Computed values

- gaseous ZrCl(OH), name: chloro(hydroxo)zirconium: r2SCAN-D4//ωB97X-D3(BJ) (remark: not checked against measurements; a ground state's spin is unsure) ionization energy (adiabatic) 6.67 eV, electron affinity (vertical) 0.77 eV, adiabatic electron affinity 0.85 eV
- Nb_6 cluster adsorbed on W(110), adsorbed without reacting with the surface: GGA-PBEsol (remark: the same calculation in r2SCAN+rVV10 missed its lab check) energy of the heaped or upright form less the flat-lying form 1.68 eV
- InGaZnO4 (R3m) with Zr on 25% of the Ga sites (3.1×10²¹ cm⁻³), crystal with Ga and Zn in separate layers, periodic array of neutral dopants, at the undoped r2SCAN lattice, no spin-orbit coupling: TASK on r2SCAN geometries (remark: the same calculation in HSE06 missed its lab check; the Fermi level is uncertain) height of the Fermi level above the valence band top 4.643 eV, doping-induced increase in optical bandgap 1.981 eV
- a free-standing (011) film of 8 cation layers cut from monoclinic (P21/c) HfO2, bare: PBEsol on r2SCAN+rVV10 geometries (remark: not checked against measurements) surface formation energy (mean of both faces) 1.63 J m-2, ΔE vs. bulk monoclinic (P21/c) 475.2 meV per cation, magnitude of the vacuum potential step across the slab 0.00 eV